First-principles data

| crystal | symmetry | system | theory | remark | result |
|---|---|---|---|---|---|
| SiP2O7 | P63/m | +2% biaxial strain in the (0001) plane | PBEsol | doubtful | hole effective mass (harmonic mean over directions) 1.820 m₀ |
| K₃NaS₂O₈ | P3̄m1, #164 | (101̄0) biaxial strain, ε∥ = +2.4%, ε⊥ = 0 | optB88-vdW | doubtful | hole effective mass (harmonic mean over directions) 4.610 m₀ |
| Cd₃MgSn₂O₈ | Pm, #6 | +1% isotropic strain within the (100) plane | PBEsol | doubtful | hole effective mass (harmonic mean over directions) 3.128 m₀ |
| tetragonal perovskite BaTiO₃ | - | at a pressure of 7.5 GPa | PBEsol | doubtful | hole effective mass (harmonic mean over directions) 1.115 m₀ |
| Be₃MgS₂Te₂ | R3m, #160 | - | vdW-DF-cx | - | hole effective mass (harmonic mean over directions) 0.383 m₀ |
| SrAl₂Se₄ | Cccm, #66 | fixed SrGa₂Se₄ cell | PBEsol+D3(BJ) | doubtful | hole effective mass (harmonic mean over directions) 0.704 m₀ |
| In₄AlP₅ | R3m, #160 | +2% uniaxial deformation along [0001] | PBEsol | - | hole effective mass (harmonic mean over directions) 0.162 m₀; energy difference ΔE with respect to the unstrained lattice 3.421 meV atom⁻¹; uniaxial stress (+ tensile, − compressive) 2.274 GPa |
| Mo2SeS3 | P3m1 | +1.6% biaxial strain in the (0001) plane | rev-vdW-DF2 | - | hole effective mass (harmonic mean over directions) 0.775 m₀; energy difference ΔE with respect to the unstrained lattice 6.999 meV atom⁻¹; average in-plane stress (tensile positive) 3.893 GPa |
| ScB₅N₆ | R32, #155 | at a pressure of 0.5 GPa | LDA | doubtful | hole effective mass (harmonic mean over directions) 2.163 m₀ |
| Al₄PAs₂Sb | Cm, #8 | - | PBE | - | hole effective mass (harmonic mean over directions) 0.239 m₀; Hill-averaged shear modulus GH 37.86 GPa; polycrystalline Young's modulus (Hill) 94.99 GPa; ν_VRH 0.255; empirical Vickers hardness estimate 5.716 GPa |
| K2MgHfO4 | C2/m | +1% uniaxial strain along [001] | PBE | doubtful | hole effective mass (harmonic mean over directions) 2.086 m₀ |
| GeBi₂Sb₂S₇ | P3m1, #156 | - | LDA | - | hole effective mass (harmonic mean over directions) 0.390 m₀ |
| bütschliite K₂CaC₂O₆ | - | -1.5% isotropic strain within the (0001) plane | SCAN | doubtful | hole effective mass (harmonic mean over directions) 2.164 m₀ |
| SnWO5 | Pmn21 | -1.2% uniaxial strain along [001] | PBE | - | hole effective mass (harmonic mean over directions) 2.742 m₀ |
| LiZn₂InSe₄ | I4̄2m, #121 | at a pressure of 0.5 GPa | LDA | - | hole effective mass (harmonic mean over directions) 0.308 m₀ |
| B₂PN | P4̄m2, #115 | - | PBEsol | doubtful: the gap is so narrow that the bands may be inverted | hole effective mass (harmonic mean over directions) 0.242 m₀ |